Simulation summary

[PBEsol] cubic Ta6AuAg [Pm-3, cubic], copper atom occupying a silver lattice site, on 1 of 4 sublattice sites (remark: doubtful): density of states within about 0.4 eV of the Fermi energy = 1.061 states/eV per atom